{"formula": "4H-SiC", "sg": "P63mc", "case": "Ti on Si's site next to a vacancy of Si, on the hexagonal site of Si and the quasi-cubic site of Si, net spin 2 μB at charge 0 and 3 μB at charge -1, in a metastable form at charge 0", "xc": "HSE06", "remark": "the same atoms are lower as another defect; may be a broken-symmetry spin state; the spin is unsure; the pair isn't bound at some charges", "configuration-coordinate difference ΔQ between the q = 0 and q = -1 equilibrium geometries [amu^½ Å]": 0.62, "largest single-atom relaxation between charge states 0 and -1 [Å]": 0.05}
{"formula": "interstitial H in the HfSiO4/Si(001) interface region", "case": "lower Si(001)/HfSiO4 interface 2, 7.9 Å into the Si, charge +1 bonded to 2 Si, charge -1 bonded to 1 Si", "xc": "HSE06", "remark": "one site in one model; this method missed its lab check; includes rebonding", "configuration-coordinate difference ΔQ between the +1 and -1 charge states [amu^½ Å]": 5.1}
{"formula": "α-quartz GeO2", "case": "N substitutional on O, spin state with total moment 2 μB for defect charge +1 and 1 μB for defect charge 0", "xc": "DD-r2SCAN", "remark": "the same atoms are lower as another defect", "configuration-coordinate difference ΔQ between the q = +1 and q = 0 equilibrium geometries [amu^½ Å]": 4.09, "largest single-atom relaxation between charge states +1 and 0 [Å]": 0.39}
{"formula": "Si", "case": "Si interstitial, spin-polarized, total moment 1 μB at charge state +1 and 0 μB at charge state 0, not the lowest-energy structure but a metastable one at charge state +1", "xc": "HISS", "remark": "one charge is never the lowest (negative U)", "configuration-coordinate difference ΔQ between the q = +1 and q = 0 equilibrium geometries [amu^½ Å]": 4.86, "largest single-atom relaxation between charge states +1 and 0 [Å]": 0.73}
{"formula": "diamond (C)", "case": "complex of the H interstitial and a substitutional Ge impurity, spin-polarized, total moment 1 μB at charge state 0 and 0 μB at charge state -1, not the lowest-energy structure but a metastable one at charge state 0", "xc": "DD-r2SCAN", "remark": "the pair isn't bound at some charges", "configuration-coordinate difference ΔQ between the q = 0 and q = -1 equilibrium geometries [amu^½ Å]": 0.44, "largest single-atom relaxation between charge states 0 and -1 [Å]": 0.07}
{"formula": "interstitial O near SiO2 on the (0001) and (000-1) faces of 4H-SiC", "case": "7.2 Å into the 4H-SiC from interface 1 (4H-SiC Si face (0001) against SiO2), q=+2 bonding 1 C + 2 Si, q=-2 bonding 4 Si", "xc": "HSE06", "remark": "one site in one model; this method missed its lab check; includes rebonding", "configuration-coordinate difference ΔQ between the 0 and -2 charge states [amu^½ Å]": 8.3}
{"formula": "alpha-Al2O3", "sg": "R-3c", "case": "Ta on Al's site, net spin 1 μB at charge -3 and 0 μB at charge -4, in a metastable form at charge -4", "xc": "HISS", "remark": "one charge is never the lowest (negative U)", "configuration-coordinate difference ΔQ between the q = -3 and q = -4 equilibrium geometries [amu^½ Å]": 2.08, "largest single-atom relaxation between charge states -3 and -4 [Å]": 0.22}
{"formula": "α-quartz SiO2", "sg": "P3221", "case": "As on Si's site next to C on O's site, net spin 0 μB at charge -1 and 1 μB at charge -2, in a metastable form at charge -1", "xc": "DD-r2SCAN", "remark": "it has rearranged away from the named sites; one charge is never the lowest (negative U); the pair isn't bound at some charges", "configuration-coordinate difference ΔQ between the q = -1 and q = -2 equilibrium geometries [amu^½ Å]": 5.49, "largest single-atom relaxation between charge states -1 and -2 [Å]": 0.47}
{"formula": "AlN", "case": "Cr substitutional on Al, spin state with total moment 2 μB for defect charge +1 and 3 μB for defect charge 0", "xc": "DD-r2SCAN", "configuration-coordinate difference ΔQ between the q = +1 and q = 0 equilibrium geometries [amu^½ Å]": 1.11, "largest single-atom relaxation between charge states +1 and 0 [Å]": 0.15}
{"formula": "monoclinic ZrO2", "sg": "P2_1/c", "case": "C substitutional on O, O site, CN = 4 (Zr), d_avg = 2.21 Å, M = 0 μB (q = 0), 1 μB (q = -1), metastable at q = 0", "xc": "HSE06", "remark": "one charge is never the lowest (negative U)", "configuration-coordinate difference ΔQ between the q = 0 and q = -1 equilibrium geometries [amu^½ Å]": 6.00, "largest single-atom relaxation between charge states 0 and -1 [Å]": 0.95}
{"formula": "GaN", "case": "complex of a Ga monovacancy and a Ge substitutional on Ga, spin state with total moment 3 μB for defect charge +1 and 2 μB for defect charge 0", "xc": "HISS", "remark": "the spin is unsure", "configuration-coordinate difference ΔQ between the q = +1 and q = 0 equilibrium geometries [amu^½ Å]": 1.84, "largest single-atom relaxation between charge states +1 and 0 [Å]": 0.14}
{"formula": "β-Si3N4", "case": "complex of a N monovacancy and a Hf substitutional on Si, N site, CN = 3 (Si), d_avg = 1.73 Å, M = 0 μB (q = +1), 1 μB (q = 0)", "xc": "HISS", "configuration-coordinate difference ΔQ between the q = +1 and q = 0 equilibrium geometries [amu^½ Å]": 2.26, "largest single-atom relaxation between charge states +1 and 0 [Å]": 0.15}
{"formula": "baddeleyite-type HfO2", "case": "complex of the H interstitial and a Ba substitutional on Hf, spin-polarized, total moment 1 μB at charge state 0 and 0 μB at charge state -1, not the lowest-energy structure but a metastable one at charge state -1", "xc": "HSE06", "remark": "one charge is never the lowest (negative U)", "configuration-coordinate difference ΔQ between the q = 0 and q = -1 equilibrium geometries [amu^½ Å]": 5.01, "largest single-atom relaxation between charge states 0 and -1 [Å]": 0.30}
{"formula": "ZnO", "case": "Ru substitutional on Zn, spin state with total moment 1 μB for defect charge +3 and 0 μB for defect charge +2", "xc": "r2SCAN", "remark": "one charge would lose its carrier to a band", "configuration-coordinate difference ΔQ between the q = +3 and q = +2 equilibrium geometries [amu^½ Å]": 2.05, "largest single-atom relaxation between charge states +3 and +2 [Å]": 0.13}
{"formula": "ZnTe", "case": "Cu substitutional on Zn, spin state with total moment 1 μB for defect charge 0 and 0 μB for defect charge -1", "xc": "HSE06", "configuration-coordinate difference ΔQ between the q = 0 and q = -1 equilibrium geometries [amu^½ Å]": 1.92, "largest single-atom relaxation between charge states 0 and -1 [Å]": 0.06}
{"formula": "rhombohedral perovskite AlLaO3", "case": "N substitutional on O, spin state with total moment 1 μB for defect charge 0 and 0 μB for defect charge -1", "xc": "r2SCAN", "configuration-coordinate difference ΔQ between the q = 0 and q = -1 equilibrium geometries [amu^½ Å]": 2.41, "largest single-atom relaxation between charge states 0 and -1 [Å]": 0.11}